Within r2SCAN+U, Ni2InO4 [Fd-3m, No. 227] is found to have an unscreened plasma frequency of 1.74 eV, a root-mean-square Fermi velocity of 1.75 ×10⁵ m/s, a ρλ of 31.4 ×10⁻¹⁶ Ω m² and a degree of spin polarization of the current of 100 %.

Cs3AcU2Te6 [C2/m, No. 12] was studied in r2SCAN+rVV10, where its U magnetic moment equals 2.84 Bohr magnetons.

Within r2SCAN, NiCo8S8 [Fm-3m, No. 225] is found to have a spectral position of the reflectivity minimum of 670 nm and a R_min at the reflectivity dip of 55 %.

Ca2MgIrO6 [P21/c] was studied in r2SCAN, where its average Ca Bader charge equals 1.61 e, its average Mg Bader charge equals 1.76 e, its average Ir Bader charge equals 2.27 e and its average O Bader charge equals -1.21 e.

C6H16Ag2Br4N2 [P21/c] was studied in r2SCAN+rVV10, where its me* (13° from [001]) equals 0.64 mₑ, its electron effective mass along b equals 0.74 mₑ and its effective electron mass at 13° to the a* axis equals 0.86 mₑ.

Within r2SCAN, PuTcB4 [Pbam, No. 55] is found to have a density of states at the Fermi energy of 0.52 per eV per atom.

Sr2Pd4CuSb3 [P-4m2, No. 115] was studied in r2SCAN, where its interband contribution to ε2 at 3 eV equals 8.0 and its interband contribution to ε2 at 5 eV equals 5.8.

Within r2SCAN, Mo3SnN [Pm-3m, No. 221] is found to have an occupation n_2p per N atom of 4.0 and a centroid of the occupied N 2p PDOS (EF = 0) of -6.69 eV.

Within r2SCAN+rVV10, KCaAsS4 [P21/m] is found to have an electron effective mass for density of states calculations of 1.0 mₑ, an effective DOS Nc (T = 300 K) of 2.7e+19 cm^-3, an energy difference between the first and second conduction bands of 0.14 eV, an effective mass of a hole (m*h) of 1.4 mₑ, a density of states effective mass of holes of 2.1 mₑ and an effective density of states in the valence band at 300 K of 7.7e+19 cm^-3.

Within r2SCAN+U, Rb2NpCl8 [C2/m] is found to have a calculated band gap of 2.4 eV.

Within r2SCAN, YAu4ZnAl2 [R-3m, No. 166] is found to have a spectral position of the reflectivity minimum of 420 nm and a R_min at the reflectivity dip of 52 %.

Within r2SCAN, NbIr8 [I4/mmm, No. 139] is found to have an interband contribution to ε2 at 0.5 eV of 212, an interband contribution to ε2 at 0.75 eV of 99, an interband contribution to ε2 at 1 eV of 60, an interband contribution to ε2 at 1.25 eV of 44, an interband contribution to ε2 at 1.5 eV of 37 and an interband contribution to ε2 at 2 eV of 36.

Zr2MoRu [P4/mmm, No. 123] was studied in r2SCAN, where its modulus of the ruthenium nuclear quadrupole coupling e²Qq/h equals 37.5 MHz and its highest-frequency Ru NQR line equals 11.3 MHz.

Within r2SCAN, Sr2Au4InGa3 [P-4m2] is found to have a Sr 4d projected DOS at the Fermi level (states/eV per Sr atom) of 0.48, an Au 5d projected DOS at the Fermi level (states/eV per Au atom) of 0.097, an In 5s projected DOS at the Fermi level (states/eV per In atom) of 0.049, an In 5p projected DOS at the Fermi level (states/eV per In atom) of 0.46, a Ga 4s projected DOS at the Fermi level (states/eV per Ga atom) of 0.054 and a Ga 4p projected DOS at the Fermi level (states/eV per Ga atom) of 0.55.

Cs2PdAt6 [Fm-3m] was studied in r2SCAN+rVV10, where its average QTAIM atomic volume of Cs equals 37.9 Å3, its average QTAIM atomic volume of Pd equals 18.0 Å3 and its average QTAIM atomic volume of At equals 47.8 Å3.

Li2FeF4 [P21/c, No. 14] was studied in HSE06, where its calculated direct gap Eg^dir equals 4.35 eV.

Within r2SCAN, Ti4CSb [C2/c] is found to have an occupation n_3d per Ti atom of 2.9, a centroid of the occupied Ti 3d PDOS (EF = 0) of -1.64 eV, an occupation n_2p per C atom of 3.4, a centroid of the occupied C 2p PDOS (EF = 0) of -3.62 eV, an occupation n_5s per Sb atom of 1.6 and a centroid of the occupied Sb 5s PDOS (EF = 0) of -10.31 eV.

Within r2SCAN + spin-orbit coupling, C8H12Cl2N6O4 [C2/c, No. 15] is found to have a hole-band spin splitting of 0.00 meV, a spin-splitting parameter α of the valence band of 0.00 eV Å, a spin-orbit-induced spin splitting in the conduction band of 0.00 meV and a spin-splitting coefficient αCB of 0.00 eV Å.

Rb2CuCoCl6 [C2/m, No. 12] was studied in r2SCAN+U, where its Cu magnetic moment equals -0.51 Bohr magnetons and its Co magnetic moment equals 2.58 Bohr magnetons.

Hf2Ru5GaSi2 [P4/mbm] was studied in r2SCAN, where its unscreened plasma frequency equals 2.63 eV, its root-mean-square Fermi velocity equals 3.74 ×10⁵ m/s, its ρλ equals 29.3 ×10⁻¹⁶ Ω m², its minimum plasma frequency equals 1.80 eV, its Drude plasma energy (maximum over directions) equals 3.79 eV and its figure of merit ρλ along the optimal transport axis equals 17.1 ×10⁻¹⁶ Ω m².

Within r2SCAN, Zr3SnO8 [I-42m] is found to have a bulk modulus B of 189 GPa.

Within r2SCAN + spin-orbit coupling, TlSbB2O6 [Cc] is found to have a hole-band spin splitting of 0.00 meV and a spin-orbit-induced spin splitting in the conduction band of 15 meV.

Within r2SCAN, Ru2CuZn9 [P4/mmm, No. 123] (remark: elastically unstable) is found to have a ρ of 8.84 g/cm^3.

Within r2SCAN, Ti4Rh4Pt5 [I4/m, No. 87] is found to have a mean interband ε″ (800–2500 nm) of 51.